Computed values

According to PBEsol on HSE06 geometries, Li on Zn's site next to a vacancy of Zn in wurtzite ZnO in P63mc (charge -2, spin 1/2, about C1 symmetry, nucleus: Zn with 4 O at 1.93 to 1.99 Å, 3.48 Å from the atom with the most spin) (remark: the isotropic part lacks core polarization) has an isotropic ⁶⁷Zn hyperfine coupling a of -3.21 MHz and an axial ⁶⁷Zn hyperfine coupling b (A∥ = a + 2b) of 0.17 MHz. At the r2SCAN on HSE06 geometries level, Ga on Zn's site next to Zn on Ga's site in InGaZnO4 in P2/m (Ga and Zn ordered in rows, charge +1, spin 1/2, about C1 symmetry, nucleus: Zn with 4 O at 1.95 to 2.04 Å, 2.04 Å from the atom with the most spin) (remark: the isotropic part lacks core polarization) shows an isotropic ⁶⁷Zn hyperfine coupling a of -14.5 MHz and an axial ⁶⁷Zn hyperfine coupling b (A∥ = a + 2b) of -1.65 MHz. At the DFT-HSE06 level, In on Si's site next to Zn on Si's site in diamond cubic Si in Fd-3m (charge 0, spin 1/2, about Cs symmetry, nucleus: Zn with 3 Si at 2.32 to 2.38 Å and 1 In at 2.89 Å, part of the defect, 2.38 Å from the atom with the most spin) (remark: the cell is far too small for this state; the isotropic part lacks core polarization) shows an isotropic ⁶⁷Zn hyperfine coupling a of -14.3 MHz and an axial ⁶⁷Zn hyperfine coupling b (A∥ = a + 2b) of 7.82 MHz.